the gas-phase dissociation ZnEtBr⁺ → ZnEt + Br⁺ / ωB97M-V//ωB97X-D3(BJ) (remark: not checked against measurements) / dissociation energy D_0 6.36 eV
bare Cu(111), reaction C5H4N* + H2O → pyridine + OH* at a full inhibitor layer of pyridine (bound by pyridine → C5H4N* + ½ H2; 4.7 per nm²), 1.48 nm² cell / RPBE//r2SCAN+rVV10 (remark: r2SCAN+rVV10 missed its lab check on layers' densities and losses; a higher saddle may lie on the way) / ΔE‡ (from the adsorbed state) 1.29 eV / transition-state level, with the zero of energy at the separated reactants 1.41 eV
fcc-Ir(111)/bcc-W(110) (7 ML)/fcc-Ir(111) junction, listed from the bottom up, matched at 15:14:15 surface cells, strained by up to 1.8%, each crystal's close-packed rows turned from the last one's by 11° then 11°, the two leads twinned / r2SCAN (remark: an idealized interface) / layer spacing where the tungsten meets the upper iridium 2.29 Å / minimum interatomic distance d(W–Ir) from the W to the upper Ir 2.49 Å
interstitial H near the interfaces of HfO2 on an interfacial SiO2 layer on Si(001), 6.5 Å into the Si from interface 1, the upper (001) face of Si against SiO2, bonded to 2 Si at charge +1, bonded to 1 Si at charge -1 / HSE06 (remark: one site in one model) / spin-only total magnetic moment of the supercell, charge state 0 1 μ_B / shortest bond length of the H atom, to Si, charge state 0 1.616 Å / Q(H) from IAO analysis, charge state 0 -0.11 e / largest atomic Hirshfeld spin population, on Si, charge state 0 0.19 μ_B
HF on Rh(111) / detailed balance with unit sticking on optB88-vdW//rev-vdW-DF2 (remark: the same calculation in rev-vdW-DF2 missed its lab check on binding energies) / base-10 logarithm of the desorption rate constant in s⁻¹ at 200 °C 11.4 / base-10 logarithm of the desorption rate constant in s⁻¹ at 300 °C 11.6 / base-10 logarithm of the desorption rate constant in s⁻¹ at 400 °C 11.8
the transition state of the gas-phase ligand exchange MoF6 + Si2H6 → MoHF5 + SiH3SiH2F, singlet path / ωB97X-D3(BJ) / d(Mo–F) of the breaking bond 2.03 Å / Mayer bond order of the breaking Mo–F bond 0.51 / d(Si–H) of the breaking bond 1.63 Å / Mayer bond order of the breaking Si–H bond 0.42 / distance between the Mo and H atoms of the bond being made 1.80 Å / Mayer bond order of the forming Mo-H bond 0.52
α-aluminum oxide in #167, point defect N_O, charge 0, spin 1/2, about C2 symmetry, nucleus: Al with 5 O at 1.84 to 2.02 Å and 1 N at 2.02 Å, 2.02 Å from the atom with the most spin, mean of 2 alike / DD-PBE0 on HSE06 geometries / Voronoi atomic spin population ρ 0.012 electrons
amorphous HfO2 between TiN(001) electrodes with 5.2 more O per nm², O atom (bonded to 1 Ti at 1.87 Å and 2 Hf at 2.18 to 2.20 Å; 2.8 Å from the defect's centre; 2.1 Å into the amorphous HfO2 from the electrode's outer plane) at Cl on N's site (in the electrode's outer plane) in a stack / r2SCAN ΔSCF (remark: atoms' shifts narrowly missed their lab check; one small model of the interface; the stack has a lower, rebuilt form; includes a wider rearrangement of the stack; atoms move off their sites; the shift's zero is unsure by a few tenths of an eV) / O 1s BE shift (reference: mean peak position in defect-free amorphous HfO2, 3–5.5 Å from the metal) 0.17 eV
the reaction Ru(acac)* + O* → Ru* + CH3C(O)2CHC(CH3)O* on Ru(10-11), acac: acetylacetonate / optB88-vdW//rev-vdW-DF2 (remark: the same calculation in rev-vdW-DF2 missed its lab check; close to its periodic image, so may depend on the cell's size; the saddle is only one stage's, and another may be higher; the barrier may be too low, as DFT didn't follow the whole path; DFT didn't follow the whole path; the saddle is mainly another motion than the bond's breaking) / activation barrier with respect to the separately adsorbed reactants 1.95 eV
a-HfO2 (6.7 OH/nm²), reaction O-H* + MoCl5 → O-MoCl4* + HCl, 1.19 nm² cell, gas at 10 Pa / transition-state theory on ωB97M-V//r2SCAN+rVV10 (remark: r2SCAN+rVV10 missed its lab check on sticking probabilities; one patch of a glass that a learned potential made; the saddle may be that of another motion; with estimated vibrations) / log10 of the fraction of impinging molecules that react at 250 °C 0.0
a-SiO2 (4.1 OH/nm²), C atom (in a molecule with no bond to the surface; bonded to 2 H and 2 C; one of 2 alike) of intact adsorbed trimethyl(pyrrolidino)silane, coverage 0.69 per nm² / r2SCAN ΔSCF on r2SCAN+rVV10 geometries (remark: not checked against measurements; one small patch, and a learned potential made the glass; the surface is metastable, as it has a lower form; at best metastable, as a reacted form is lower) / core-level C 1s binding-energy shift (relative to C bonded to 2 H and 2 C in gaseous SiMe3(NC4H8)) -0.27 eV / initial-state part of the C 1s shift (relative to C bonded to 2 H and 2 C in gaseous SiMe3(NC4H8)) 0.48 eV / final-state (screening) part of the C 1s shift (relative to C bonded to 2 H and 2 C in gaseous SiMe3(NC4H8)) -0.75 eV
the aqueous oxidation of the Ge-Si bond of Ge(OSiH3)(SiH3)2-SiH3 (a cluster model of SiGe under its native oxide) by H2O2, 3 further explicit waters, etchant at 1 mol/L, multistep oxidation / ωB97M-V/SMD//B3LYP-D4 (remark: this method missed its lab check) / electronic energy of the pre-reaction complex with respect to the separated reactants -33.5 kJ mol⁻¹ / electronic energy of TS1 (Si–O bond formation and H transfer) relative to the separated reactants 24.3 kJ mol⁻¹ / electronic energy of the first intermediate relative to the separated reactants (with the bond whole) 11.0 kJ/mol / electronic energy of the second intermediate relative to the separated reactants (with the bond broken and nothing in its place) 4.6 kJ/mol / electronic energy of the third transition state relative to the separated reactants (Ge-O forms, O-O breaks and 2 H transfers) 35.7 kJ/mol / relative electronic energy of the product complex (separated reactants set to zero) -481.6 kJ mol⁻¹
O vacancy near the interface of orthorhombic Hf0.5Zr0.5O2(100) on amorphous SiO2, 1.8 Å into the orthorhombic Hf0.5Zr0.5O2 from interface 2, total charge +1, reaction: H in the O vacancy → the vacancy + H on a nearby anion / HISS (remark: one path at one site in one model; an end point may not be fully relaxed; may include a change elsewhere in the stack; not checked against measurements) / Ea,rev 1.11 eV
gas-phase dissociation Al(MeCp)Me → Al(MeCp) + CH3 / PBE0-D3(BJ)//ωB97X-D3(BJ) (remark: not checked against measurements) / BDE at 0 K 1.13 eV
bare anatase TiO2(101), ordered monolayer of the carboxylic acid C3H6O2 (R-COOH → RCOO* + H*, R = ethyl, H* on a surface anion) / r2SCAN+rVV10 on rev-vdW-DF2 geometries (remark: this kind of calculation missed its lab check; at one density or more, protons moved, so the layer isn't quite the equation's product) / most stable coverage by energy per molecule (among 2.58, 3.45 and 5.17) 2.58 molecules/nm²
p(2×1)-O/Mo(110) (0.5 ML, threefold hollow), surface O atom (bonded to 3 Mo, and to Si of the adsorbate; 0.3 Å above the adsorbate-free surface's top heavy atom) beside reacted SiH4 (split into SiH3 (on O) and H (on Mo)), coverage 0.89 per nm² / r2SCAN on r2SCAN+rVV10 geometries (remark: other products may be lower) / Bader effective charge of oxygen in the ground state -1.44 e / Bader charge on O in the core-hole state, including the charge of the hole -0.92 e
Co(CH3CH(CH3)NC(CH2)NCH(CH3)CH3) on the Si-terminated CoSi2(111) surface / rev-vdW-DF2 / closest Co(ads)–Si(surf) contact 2.27 Å / shortest Co(adsorbate)–Co(surface) bond length 2.52 Å / closest C(ads)–Si(surf) contact 1.94 Å / closest C(ads)–Co(surf) contact 2.05 Å / closest N(ads)–Si(surf) contact 1.81 Å / adsorbate Co–C bond length 2.30 Å
WSi2 in I4/mmm, free-standing 1.19 nm thick (101) film, 12 atomic layers, both faces Si-terminated and cut 0.99 Å above the next W layer, 300 K, current along [010] / PBEsol + non-self-consistent spin-orbit coupling on rescaled r2SCAN geometries (remark: not checked against measurements) / ballistic conductance per unit width at E − EF = -0.2 eV 9.11 G₀/nm / ballistic conductance per unit width at E − EF = -0.1 eV 8.43 G₀/nm / ballistic conductance per unit width at E − EF = +0.1 eV 6.56 G₀/nm / ballistic conductance per unit width at E − EF = +0.2 eV 5.11 G₀/nm
H2O on non-crystalline Si3N4 with surface densities of 4.3 NH2 and 4.3 NH per nm², coverage 0.86 per nm², intact / r2SCAN+rVV10 (remark: one small patch, and a learned potential made the glass; the surface is metastable, as it has a lower form) / deformation energy of the surface 0.13 eV / E_def(adsorbate) 0.02 eV / interaction energy of adsorbate and substrate frozen in their adsorbed geometries -0.90 eV / change in nonlocal dispersion energy on adsorption -0.11 eV / change in zero-point energy upon adsorption 0.10 eV / highest harmonic ν̃ of the adsorbate 3551 cm^-1
Ga/P co-substituted anatase TiO2 with 1 Ga and 1 P on the Ti sublattice per 16 f.u., lowest arrangement found, stress-free, space group P1 / PBEsol (remark: not checked against measurements) / calculated energy gap 2.12 eV
gaseous SbCl2(SH)⁺, doublet, cation of: dichloro(sulfanyl)antimony / ωB97X-D3(BJ) / charge on the Sb atom from Hirshfeld population analysis (HPA) 0.68 e / minimum Hirshfeld charge on a single Cl atom -0.04 e / maximum Cl partial atomic charge (Hirshfeld) 0.00 e / total Hirshfeld charge of the mercapto group 0.36 e / Hirshfeld atomic spin population of antimony 0.00 / lowest Hirshfeld atomic spin density among the Cl atoms 0.00
CH3CH2CH3 adsorbed on Co/Si-terminated CoSi(100) / rev-vdW-DF2 (remark: this method missed its lab check) / binding energy to the surface (negative if bound) -0.48 eV / E_f (vs. CH4(g), H2(g)) 0.85 eV
fluorine-terminated Ge(111) surface, reaction H(g) + F* → HF(g) (abstraction by a radical) at a surface Ge atom, 1.25 nm² cell / rev-vdW-DF2//r2SCAN+rVV10 (remark: not checked against measurements) / reaction energy from separated reactants to separated products -1.98 eV
polar o-ZrO2 with 12.5% of the cations replaced by Dy and 3.12% of the O sites left vacant as compensation, stress-free, one quasi-random Zr28Dy4O62 cell / r2SCAN+rVV10 (remark: a more distorted form of the stress-free polar phase is lower) / volume/cation 34.78 Å³ / mean displacement of the anions along the polar axis from the cubic fluorite positions 0.243 Å
diniobium nitride (Nb2N) in #162, Ru diffusion via vacancies, on Nb's site, paired with a vacancy of Nb / RPBE on r2SCAN geometries (remark: the same calculation in r2SCAN missed its lab check; a structure wasn't relaxed in its final electronic state) / Ea for diffusion at constant cv 2.31 eV
solid Ni(C10H20N3S2)2 (C10H20N3S2 has SMILES CCN(CC)C(=S)N=C([S-])N(CC)CC), molecular crystal, space group P-1, 2 formula units per primitive cell / r2SCAN+rVV10//rev-vdW-DF2 (remark: the same calculation in rev-vdW-DF2 missed its lab check on differences between like compounds) / energy of sublimation in the static-lattice approximation 224.4 kJ mol⁻¹ / ΔH_subl at T = 298 K 221.2 kJ mol⁻¹
CO adsorbed on N-terminated ε-TaN(10-11) / r2SCAN+rVV10//rev-vdW-DF2 (remark: the same calculation in rev-vdW-DF2 missed its lab check on binding energies) / adsorption free energy in the harmonic approximation at 200 °C and 10 Pa -0.91 eV / adsorption free energy in the harmonic approximation at 300 °C and 10 Pa -0.66 eV / adsorption free energy in the harmonic approximation at 400 °C and 10 Pa -0.40 eV
a free-standing (110) film of 4 cation layers cut from non-polar orthorhombic (Pbcn) Hf0.5Zr0.5O2, indexed on a 5.0 × 5.7 × 5.2 Å cell, Hf and Zr in alternate planes, bare / HSE06 on r2SCAN+rVV10 geometries (remark: not checked against measurements) / surface energy per unit area (mean of both faces) 1.42 J m⁻² / excess energy over the monoclinic bulk crystal (space group P21/c) 518.7 meV per cation / ΔE_bulk of the parent phase relative to the m-phase (P21/c) 84.5 meV per cation / vacuum-level difference ΔE_vac between the two sides (absolute value) 0.00 eV
dissociative attachment process e + CF3CHFCHF2 → F⁻ + CHF2CHCF3 in the gas phase, parent molecule: 1,1,1,2,3,3-hexafluoropropane / CCSD(T)//ωB97X-D3(BJ) (remark: not checked against measurements) / thermochemical threshold at 0 K 1.35 eV
low-density amorphous structure of InGaZnO4 at 4.75 grams per cubic centimetre, O atom (bonded to 2 In and 1 Zn at 1.87 to 2.10 Å), defect-free, quenched sample 4 / HSE06 on r2SCAN geometries (remark: such values missed their lab check; a learned potential made the glass) / ¹⁷O NMR quadrupolar coupling parameter C_Q 5.25 MHz
bare bixbyite In2O3(111), Cl atom (in ClMoO2; bonded to Mo) of the adsorbed product of the step MoO2Cl2 → MoO2Cl* + Cl*, coverage 0.56 per nm² / PBEsol ΔSCF on r2SCAN+rVV10 geometries (remark: its lab check passed, but had no case like this; the product may have lower forms) / Cl 2p3/2 XPS binding energy referred to the vacuum level of the surface before adsorption and calibrated to a single measured peak 205.16 eV
amorphous sp²-bonded BN, one N2 molecule / PBE0-D3(BJ) on r2SCAN+rVV10 geometries (remark: not checked against measurements; the glass is a bond-switching model; for the intact gas, which may also react with the glass; may be too low, as a cell with no path isn't counted) / median permeation barrier over 3 cells (highest point on the lowest-barrier path through the glass, relative to the free gas) 1.67 eV / median percolation barrier for diffusion through 3 glass cells, each measured from its deepest site 1.56 eV